Simulation summary

When interstitial C at the coincidence interface of B20 CoSi(001) with Ti(0001) (most stable site, one solute atom per 1.15 nm², matched at 6:15 surface cells, rotated by 0°, Ti strained by 3.4% and -0.5%) is calculated with DFT (r2SCAN) (remark: an idealized interface, with no sites tried inside the Ti; the partner has distorted; the host has moments that may be an artifact; the interface was relaxed in a higher electronic state), the solute-to-nearest-Ti distance for the C solute is 2.00 Å, the solute-to-nearest-Co distance for the C solute is 2.05 Å and the V$_{Voronoi}$ of the C solute is 9.3 Å^3.